First-principles data

Compound  Symmetry  Case  Functional  Computed direct band gap [eV]
K2TaVO6  No. 225  -  HSE  1.799
Rb3Cl2Br  No. 164  lattice fixed to that of Cs3Cl2Br  GGA-PBE  4.068
Ga5AlN6  No. 156  -  WC  2.232
SrIn2P2  No. 194  -  GW (G₀W₀@PBE)  0.870
kalsilite (KAlSiO4)  No. 173  (0001) in-plane biaxial strain of +1%  HSE06@PBE  6.321
cubic rubidium lead tribromide  -  -  GW (G₀W₀@PBE)  2.562
InGa2AlP4  No. 115  under uniaxial strain of +3% in the [001] direction  GW (G₀W₀@PBEsol)  2.053
Ga2CS  No. 160  under uniaxial strain of -1% in the [0001] direction  HSE06@PBE  2.075